First-principles data

Formula; System; Theory; Remark; Result
orthorhombic (oIII, Pca2_1) HfO2 with 1.56% of its oxygen sites left vacant without charge compensation; (001) film at 0% biaxial strain, Hf32O63 cell; r²SCAN+rVV10; -; "effective coordination number (ECN) of Hf 6.7; mean bond length around Hf 2.130 angstrom; effective coordination number (ECN) of O 3.4; mean bond length around O 2.129 angstrom"
amorphous InGaZnO4; "O atom (of a hydroxyl; neighbours Ga at 1.89 Å (which has 4 O), Ga at 1.89 Å (4 O); H at 1.005 Å; 1.0 Å from the defect) at interstitial H (charge +1; as a hydroxyl; nearest metals Ga at 2.4 Å, Zn at 2.6 Å, Ga at 2.6 Å, Ga at 3.1 Å and Zn at 3.1 Å), 1 eV broadening, energy scale calibrated to ZnO's measured peak"; r²SCAN with half a core hole; "not checked against measurements; a learned potential made the glass"; "X-ray absorption cross-section σ at O K-edge peak 1 of 2 1.08 Mb; O K-edge XAS peak cross-section (peak 2 of 2) 1.49 Mb"